Calculated properties

With harmonic transition-state theory on RPBE//rev-vdW-DF2, we obtain for dissociation of adsorbed Ru(dmbd)(CO)$_{3}$ into adsorbed Ru(CO)$_{3}$ and adsorbed dmbd on Ru(10$\bar{1}$5) carrying 5.9 preadsorbed NH per nm² (1.69 nm² cell, dmbd: 2,3-dimethylbutadiene) (remark: the layer rearranges into a higher form than its reference, and a lower one may exist; the search may have missed a lower arrangement of the layer; may be too fast, as any rise to the separated fragments isn't counted) a log10 of the reactive uptake coefficient at 300 °C, excluding site blocking by the layer of -8.9.